BaCa(CO3)2 (P321)
functional: an estimate of Ce³⁺'s light (r2SCAN+U ΔSCF and a learned potential's force constants)
estimated ΔE_Stokes(Ce³⁺): 0.33 eV
est. emission FWHM per band (Ce³⁺ doublet, 300 K): 229 meV